DFT results

HSE06 with spin-orbit coupling predicts that K2LiVO4 (C2/m) has an E_g,dir − E_g (HSE06+SOC) of 0.05 eV and a spin–orbit lowering of the HSE06 gap E_g of 0.00 eV. HSE06 with spin-orbit coupling gives Ga5As3Se3 (Cm) an E_g,dir − E_g (HSE06+SOC) of 0.00 eV and a spin–orbit lowering of the HSE06 gap E_g of 0.06 eV.